Calculated properties

[mBEEF] ZnMn3O7 [No. 148], neutral Mn interstitial, 44-atom cell (remark: not the ground state): net spin moment of the cell = 39 μB, largest spin moment on one atom = 4.412 μB